When AlInSSe2 monolayer (α-In2Se3 type, Se-Al-S-In-Se bottom to top) (coherent P reversal, clamped lattice, initial state: fourfold metal bottom, sixfold top, s = path length in all-atom coordinates, polar form = fourfold metal below) is calculated with r²SCAN+rVV10 (remark: not checked against measurements), the electrostatic potential difference at s = 4.51 Å (top vacuum minus bottom vacuum) is 1.74 V. When a surface Al atom (bonded to 6 Al, and to F of the adsorbate; 0.4 Å above the adsorbate-free surface's top heavy atom; one of 2 alike) beside reacted XeF2 (split into Xe (with no bond to the surface) and 2 × F (on Al)) on clean (111) surface of aluminum (θ = 0.91 nm⁻²) is calculated with RPBE ΔSCF on r²SCAN+rVV10 geometries (remark: its lab check passed, but had no case like this; other products may be lower), the binding energy of the Al 2p3/2 photoemission line (zero at the Fermi level, calibrated using one measured line) is 72.96 eV and the ΔE_B(Al 2p3/2) relative to the substrate line is 0.32 eV. We ran LDA on PBEsol geometries on antisite disorder in Co2Si [Pnma] (long-range order parameter 0.74, where 1 is ordered and 0 random, begun with parallel moments) (remark: any ferromagnetism of this host is weak, and may not be real) and found that its electronic density of states at the Fermi energy, N(E_F) is 0.92 states/(eV atom) and its per-atom energy increase over the pristine crystal is 0.149 eV atom⁻¹. When a Si atom (bonded to 1 N at 1.83 Å and 3 Si at 2.34 to 2.47 Å; bonded to the added N; 1.7 Å into the Si from the interface) at a Si dangling bond (backed by three Si) with N in place of the Si (charge 0; 1.0 Å into the Si from the interface) in a stack of Si(001) with an overlayer of HfO2 is calculated with HSE06 ΔSCF (remark: atoms' shifts narrowly missed their lab check; one small model of the interface; the frozen core made Si's shifts 12% too large in test molecules), the Si 2p chemical shift relative to the same atom in the absence of the defect is 0.98 eV. We ran ωB97M-V/SMD//B3LYP-D4 on In–N bond cleavage in InCl2(H2O)-NHIn(OH)2(H2O) (a cluster model of InN) by HF2⁻ in aqueous solution (1 M etchant, 3 extra explicit solvent waters, competing path to the lowest found, bond from metal to incoming group forms first) (remark: this method missed its lab check; the metal has fewer neighbors than in many solids, so may react far more easily than its film; the metal may hold too few waters; ωB97M-V's barriers on metals are below measured ones; forms with a further bridge, which can be much lower, were left out) and found that its Gibbs free energy barrier at 25 °C (largest rise from the reactants or any preceding minimum) is 71.8 kJ/mol. When the reaction CH2CH(CH3)2* → H* + CH2C(CH3)2(g) (β-hydride elimination; the group's β H atom goes to the Ge atom that bore the alkyl) at the two atoms of one dimer (Ge-CH2CH(CH3)2 and Ge-H) on otherwise H-saturated Ge(001)(2×1) (2.56 nm² supercell) is calculated with rev-vdW-DF2//r²SCAN+rVV10 (remark: not checked against measurements), the reaction energy including product desorption is 1.27 eV, the reaction energy to the adsorbed products, before desorption is 1.04 eV and the desorption energy of the gaseous product is 0.23 eV. We ran HISS on substitutional Ga on an Hf site near the amorphous HfO2/amorphous InGa3Zn2O8 interface (1.7 Å into the amorphous HfO2 from interface 1, at a site bonded to 5 O, Fermi level at the VBM of amorphous InGa3Zn2O8, against α-Ga and hcp Hf) (remark: one site in one model; a hybrid's energy for a metal is a doubtful reference; not checked against measurements) and found that its defect formation energy E_f for q = 0 is 7.27 eV and its defect formation energy E_f for q = -1 is 8.87 eV. When Ho-doped tetragonal (P42/nmc) ZrO2 with Ho on 18.8% of cation sites and compensating vacancies on 4.69% of O sites (zero stress, one Zr26Ho6O61 special quasirandom structure (SQS)) is calculated with HSE06 hybrid DFT (remark: not checked against measurements; the tetragonal cell is distorted, and is tetragonal only on average; nearer to cubic than to tetragonal), the direction-averaged optical permittivity is 4.53. When the nitrogen–tantalum complex (N_i–Ta_Hf) in monoclinic HfO2 (charge +1, spin 1/2, about C1 symmetry, nucleus: Hf with 6 O at 2.03 to 2.24 Å and 1 N at 2.20 Å, 2.2 Å from the atom with the most spin) is calculated with r²SCAN on HSE06 geometries (remark: this charge is never the stable one), the site spin magnetisation (Voronoi-cell integration) is 0.001 electrons. When Cl on an interstitial site at the 90° (edge) 1/2⟨111⟩ dislocation in Ta [Im-3m] (Burgers vector b = 1/2⟨111⟩, ξ = ⟨112⟩, glide on (110), linear defect density of 1 per 8.0 Å) is calculated with GGA-PBEsol (remark: the same calculation in r2SCAN missed its lab check), the dislocation binding energy E_b (E_b > 0 means attraction) is 1.55 eV. We ran HSE06 ΔSCF on r²SCAN+rVV10 geometries on a C atom (in C12H14Hf; bonded to H, 2 C and Hf; one of 8 alike) of the adsorbed product of the step O-H* + O-Hf(MeCp)2(OMe)* → (O)2Hf(MeCp)2* + MeOH (earlier: Hf(MeCp)2Me(OMe) binds at O-H and loses Me as CH4) on amorphous SiO2 with 4.1 OH per nm² (coverage 0.69 per nm²) (remark: not checked against measurements; one small patch, and a learned potential made the glass; the surface is metastable, as it has a lower form; the product may have lower forms) and found that its core-level C 1s binding-energy shift (relative to C bonded to H, 2 C and Hf in gaseous Hf(MeCp)2Me(OMe), a mean over 4 such atoms) is 0.42 eV. When a Ga atom (bonded to 5 O; to 4 O without the defect; 3.50 Å from the defect) at an O vacancy (charge 0; the missing O was bonded to 1 In, 1 Ga and 1 Zn; nearest metals Ga at 1.6 Å, In at 1.6 Å, Zn at 2.0 Å, In at 3.3 Å and Zn at 3.4 Å) in a-In–Ga–Zn–O with cation ratio In:Ga:Zn = 2:1:2 is calculated with r2SCAN meta-GGA (remark: such values missed their lab check; a learned potential made the glass), the ⁷¹Ga quadrupolar coupling constant C_Q is -10.0 MHz and the η_Q is 0.26. We ran RPBE on a single Co adatom on Mo(110) covered by one pseudomorphic Ru layer (remark: not checked against measurements; the adatom is partly embedded, or the surface buckles under it; probably depends on the cell's size; the added element's arrangement is assumed) and found that its lowest hopping diffusion barrier is 0.443 eV and its activation barrier for atomic exchange between the adatom and the surface layer is 0.561 eV. We ran r²SCAN ΔSCF on r²SCAN+rVV10 geometries on a C atom (bonded to 2 H, N and C) of intact adsorbed HNEtMe on clean (111) surface of rhodium (θ = 1.01 nm⁻²) (remark: its lab check passed, but had no case like this) and found that its binding energy of the C 1s photoemission line (zero at the Fermi level, calibrated using one measured line) is 285.72 eV. We ran DD-PBE0 on HSE06 geometries on the titanium–silicon complex (Ti_Al–Si_Al) in w-AlN (charge -1, spin 3/2, about C1 symmetry, nucleus: Al with 4 N at 1.89 to 1.96 Å, 2.87 Å from the atom with the most spin) and found that its ²⁷Al C_Q is -4.65 MHz and its site spin magnetisation (Voronoi-cell integration) is 0.172 electrons. We ran PBEsol ΔSCF on r²SCAN+rVV10 geometries on a surface Zr atom (bonded to 4 O, and to O of the adsorbate; 0.8 Å below the adsorbate-free surface's top heavy atom) beside reacted EtOH (split into C2H5O (on Zr) and H (on O)) on clean monoclinic ZrO2(001) surface (θ = 0.93 nm⁻²) (remark: its lab check passed, but had no case like this; the surface is metastable, as it has a lower form; other products may be lower; less sure for a transition metal in a compound) and found that its ΔE_B(Zr 3d5/2) relative to the substrate line is -0.31 eV.